Calculated properties

We ran r²SCAN+rVV10 on monoclinic (P21/c) Hf0.5Zr0.5O2 with Y on 6.25% of the cation sites and compensating vacancies on 1.56% of the O sites (clamped to the polar phase's (001) plane at +2% biaxial strain, in its own lowest orientation, one quasi-random Hf15Zr15Y2O63 cell) and found that its effective coordination number of Y is 6.7, its mean bond length of Y is 2.266 Å, its effective coordination number of Hf is 6.6, its mean bond length of Hf is 2.122 Å, its effective coordination number of Zr is 6.6 and its mean bond length of Zr is 2.136 Å.